First-principles data

1. free-standing Hf0.5Zr0.5O2 slab (parent phase: tetragonal P42/nmc, orientation: (101), cation layers: 6), indexed on a 3.6 × 3.6 × 5.2 Å cell, Hf and Zr in alternate planes, with 2 H2O taken up on each face, doped with 2 La for Hf and 1 O vacancy per 45 Å² cell, dopants in the second cation layer at the face with the higher vacuum level before doping: PBEsol on r2SCAN+rVV10 geometries (remark: the same calculation in r2SCAN+rVV10 missed its lab check; the doped film is only metastable with the dopants in the middle) segregation energy from the film's middle (negative if favorable) -0.164 eV per La
2. a free-standing (001) film of 6 cation layers cut from antipolar orthorhombic (Pbca) HfO2, indexed on a 10.0 × 5.2 × 5.0 Å cell, bare, doped with 2 La for Hf and 1 O vacancy per 52 Å² cell, dopants in the second cation layer: one-shot HSE06 on r2SCAN+rVV10 orbitals and geometries (remark: the same calculation in r2SCAN+rVV10 missed its lab check; includes a lasting rearrangement of the host) segregation energy from the film's middle (negative if favorable) -0.494 eV per La
3. substrate-free ZrO2 film 6 cation layers thick, cut parallel to the (001) plane of the antipolar Pbca crystal, hkl for a 10.1 × 5.3 × 5.1 Å cell, adsorbate-free, 2 Zr → La substitution + 1 O vacancy per 53 Å² cell, La in cation layer 1 from the surface: LDA on r2SCAN+rVV10 geometries (remark: the same calculation in r2SCAN+rVV10 missed its lab check; the doped film is only metastable with the dopants in the middle) segregation energy from the film's middle (negative if favorable) -1.040 eV per La